Computed values

With the study of doping limits (r2SCAN+rVV10, against HSE06's band edges), we obtain for Tl4Sr5O7 (space group P21/m) a p-type doping limit above the valence-band top of 0.66 eV, a n-type doping limit below the conduction-band bottom of 0.74 eV and a lower doping limit of 0.66 eV.
Calculations on Pt4Ag3In (space group R-3m) with r2SCAN yield a density of 15.47 g/cm³, an energy above competing phases of 67 meV/atom, a cohesive energy of 4.37 eV/atom and a states at Fermi level of 0.42 per eV per atom.
Calculations on WTi7C8 (space group Fm-3m, #225) with r2SCAN yield a shear modulus of 213 GPa and a Young's modulus of 510 GPa.
Calculations on MgSO4 (space group I-4, #82) with HSE06 yield a calculated band gap of 7.48 eV.
With r2SCAN, we obtain for the Na2O2 (213) surface (space group I41/acd, #142) a surface energy of 0.60 J/m².
With r2SCAN, we obtain for BaK2O2 (space group P-3m1, #164) a shear modulus of 19 GPa and a Young's modulus of 49 GPa.
With r2SCAN, we obtain for Ru2CoW (space group Cmcm, #63) a shear modulus of 165 GPa and a Young's modulus of 417 GPa.
With r2SCAN, we obtain for a neutral Ga monovacancy (V_{Ga}) in GaRhTi6 (space group Pmna, #53) (Ga-rich) a formation energy of 4.28 eV.
Calculations on α-quartz-type BAsO4 with HSE06 yield a calculated band gap of 6.57 eV.
Calculations on TiO2 (space group C2/m) with r2SCAN+U yield a shear modulus of 66 GPa and a Young's modulus of 177 GPa. In experiments on TiO2 (rutile, P42/mnm), the shear modulus is 110 GPa (298 K) and the Young's modulus is 283 GPa (ceramic).
With HSE06, we obtain for Cr3Bi2O12 (space group C2/c, #15) a calculated band gap of 2.60 eV.
With the study of doping limits (r2SCAN+rVV10, against HSE06's band edges), we obtain for In5Tl4NaSe10 (space group I4/m, #87) a n-type doping limit below the conduction-band bottom of 0.41 eV and a p-type doping limit above the valence-band top of -0.54 eV.
With r2SCAN, we obtain for the AuGdO3 (101) surface (space group Pbcm, #57) a surface energy of 1.07 J/m².
Calculations on ZnCdCaAs2 (space group P3m1, #156) with r2SCAN yield a volume of 22.6 Å³ per atom.
Calculations on the Cd6Ag8Pt3Ba2 (11-20) surface (space group R-3m, #166) with r2SCAN yield a surface energy of 0.81 J/m².
Calculations on clinopyroxene FeCaGe2O6 with r2SCAN+U yield a calculated band gap of 1.48 eV.
With r2SCAN+rVV10, we obtain for Cs3B11CH2 (space group I4mm, #107) a formation energy of -0.15 eV per atom.
With r2SCAN, we obtain for Cu3LaCaSi (space group Cmmm, #65) a formation energy of -0.30 eV per atom.
Calculations on Nb3Th2AuO12 (space group C2/c, #15) with r2SCAN yield a volume of 13.5 Å³ per atom.
Calculations on Hg3B2F11Cl (space group R-3, #148) with HSE06+D3 yield a calculated band gap of 3.90 eV.
With G0W0 with spin-orbit coupling, we obtain for SiTeS (space group Pnnn) a calculated band gap of 2.27 eV.
Calculations on Hf2ScSr2ON4 (space group R3m, #160) with r2SCAN yield a formation energy of -2.00 eV per atom.
With r2SCAN+rVV10, we obtain for Al11Rb3O18 (space group P-3m1, #164) a formation energy of -3.12 eV per atom.
With r2SCAN, we obtain for Na2Tl5Ag3Mg2Hg2S14 (space group C2/m) a formation energy of -0.49 eV per atom.